Zr<sub>3</sub>Ni<sub>2</sub> (Immm, no. 71) by DFT-r2SCAN => unscreened Drude plasma frequency ħω_p 3.80 eV, lowest principal unscreened plasma frequency 3.05 eV, lowest plasmon frequency 16.08 eV, plasmonic quality factor −ε<sub>1</sub>/ε<sub>2</sub> at 633 nm 0.16, solar absorptance α<sub>s</sub> (opaque) 38 %, visible transmittance T<sub>vis</sub> at a film thickness of 10 nm 21 %
PdRhO4 (P21/c) by DFT-r2SCAN => d ln M/d ln V 0.27, bulk modulus (K) 214 GPa
Mg<sub>3</sub>Ag<sub>4</sub>Ga (I4/mmm, no. 139) by DFT-r2SCAN => reflectance (λ = 450 nm) 75 %, reflectance (λ = 550 nm) 68 %, reflectance (λ = 633 nm) 64 %, reflectance (λ = 650 nm) 63 %
Na4U3ZrN8 (R-3m) by DFT-HSE06 => theoretical energy band gap 2.49 eV
K3AgF6 (P21/c) by DFT-r2SCAN => m*<sub>DOS</sub> (electrons) 9.6 mₑ, effective conduction band density of states (300 K) 7.5e+20 cm^-3, energy distance to the next-lowest conduction band with the same spin orientation 0.00 eV, energy separation to the opposite-spin conduction band minimum 4.44 eV, effective mass (holes) 13 mₑ, hole density-of-states effective mass 14 mₑ
CsV(SO<sub>4</sub>)<sub>2</sub> (P-3, no. 147) by r²SCAN+U => VB effective density of states at room temperature 5.9e+20 cm^-3, VB1–VB2 splitting in the spin channel of the VBM 0.09 eV, ΔE to VB top of opposite spin 1.56 eV
La<sub>2</sub>CuAl<sub>3</sub> (P6<sub>3</sub>/mmc, no. 194) by DFT-r2SCAN => CIELAB lightness 84, redness (a*) -3, b* 2, CIELAB chroma 3
LaIrAs<sub>2</sub> (Cmcm, no. 63) by DFT-r2SCAN => absorption cross section per particle volume (C<sub>abs</sub>/V) for a small sphere immersed in water, 400 to 700 nm 15 μm²/μm³, absorption cross section per particle volume (C<sub>abs</sub>/V) for a small sphere immersed in water, 700 to 1350 nm 7.2 μm²/μm³